Simulation summary

| Crystal | Symmetry | Method | Magnetic moment per atom [μB per atom] |
|---|---|---|---|
| ScGeBO$_{5}$ | #15 | r2SCAN | 0.0 |
| Mn$_{2}$Mg$_{2}$C$_{3}$ | #12 | r2SCAN | 0.0 |